According to HSE06, the complex formed by tantalum substituting for hafnium and aluminum substituting for hafnium in o-HfO2 [Pca21] (charge -1, spin 1/2, about C1 symmetry, nucleus: Hf with 7 O at 2.03 to 2.29 Å, 3.46 Å from the atom with the most spin) (remark: hardly checked against measurements for such a metal; the electron may be partly the host's own; the isotropic part lacks core polarization) has an A_iso(¹⁷⁷Hf) of 9.07 MHz and an axial part (A∥ − A_iso)/2 of the ¹⁷⁷Hf hyperfine tensor of 0.34 MHz.